Computed values

When bulk InN (P63mc) is measured, the band gap is 0.7 eV (approximate). When InN(101̄0) (9.2 Å film) is calculated with r2SCAN, the computed band gap is 0.47 eV. We ran PBEsol on a neutral Si vacancy in MoGeSi (space group I4mm) (27-atom cell, from the pure elements) and found that its ΔEf is 2.63 eV. When WMo₂(010) (space group Fmmm) (8.9 Å film) is calculated with LDA (remark: doubtful: it includes the strain energy of another functional's geometry), the surface energy σ is 3.35 J m-2. When a (010) film of Ga2AlP3 (about 12 Å thick ({110} on the underlying cubic axes)) is calculated with PBE, the E_vac − E_CBM is 4.30 eV. We ran PBE on ZnSc₂N₂F₂ (space group F4̄3m) and found that its Hill shear modulus is 37.17 GPa, its VRH Young's modulus is 98.95 GPa, its C11 is 130.3 GPa, its C12 is 81.35 GPa, its C44 is 49.16 GPa and its highest zone-center phonon frequency of the computed cell is 651.9 cm^-1. We ran PBE+D3(BJ) on neutral V_{O} in romarchite (SnO) (under +0.5% of biaxial strain in the (001) plane, 32-atom cell, O-rich) and found that its ΔEf is 3.86 eV. We ran PBEsol on bcc Sr(311) (8.0 Å film) and found that its density of states within about 0.2 eV of the Fermi energy is 1.489 states/eV per atom. When the (010) surface of SnGeO4 (space group P21/c) (7.4 Å film) is calculated with HSE06@PBE, the computed band gap is 2.51 eV. When SnPb₂SiO₈ (space group P2) is calculated with PBE, the heat of formation is -1.39 eV atom⁻¹. When the (11-20) surface of BaGeF6 (space group R-3m) (11.2 Å film) is calculated with PBE+D3, the E_vac − E_CBM is 3.58 eV. We ran r2SCAN on a sheet of W₂S₃Se (space group Cm) (2 layers) (remark: doubtful) and found that its VBM depth below vacuum is 5.01 eV. We ran MACE-MPA-0+D3(BJ) (machine-learned potential) on a sheet of Hf₄ZrSe₁₀ (space group C2/m) (1 layer) and found that its heat of formation is -1.26 eV atom⁻¹.